First-principles data

r²SCAN+U run on Mn7NaO12 [Im-3] finished: net magnetization = 1.30 μB/atom
PBE run on VMoO5 (vanadyl molybdate) [P4/nmm] finished: net magnetization = 0.00 μB/atom
r²SCAN+rVV10 run on ScCs3Cl6 [I4/m] finished: net magnetization = 0.00 μB/atom
r²SCAN+U run on NiHgF5 [Immm] finished: net magnetization = 0.14 μB/atom
PBE run on Nb3B3C [Cmcm] finished: net magnetization = 0.00 μB/atom
PBE run on InAu2La2Sb [I-42d] finished: net magnetization = 0.00 μB/atom
r2SCAN run on TlCdF3 [Pm-3m] finished: net magnetization = 0.00 μB/atom
r²SCAN+rVV10 run on YbTe (ytterbium telluride) [F-43m] finished: net magnetization = 0.00 μB/atom
r²SCAN+rVV10 run on Mg(OH)2 (magnesium hydroxide) [Cm] finished: net magnetization = 0.00 μB/atom
r²SCAN+U run on Ti3Fe4NiO12 [P1] finished: net magnetization = 0.50 μB/atom
r2SCAN run on FeMn2NiSe4 [I-4] finished: net magnetization = 0.50 μB/atom
r2SCAN run on ZrNaSbO [P4/nmm] finished: net magnetization = 0.00 μB/atom
r²SCAN+rVV10 run on Fe2Sr8As2S7 [C2/m] finished: net magnetization = 0.00 μB/atom
r2SCAN run on CuNiZr4 [I422] finished: net magnetization = 0.00 μB/atom
PBE run on LiFeAs [P4/nmm] finished: net magnetization = 0.00 μB/atom
PBE run on NiVBaAs2 [P4/nmm] finished: net magnetization = 0.00 μB/atom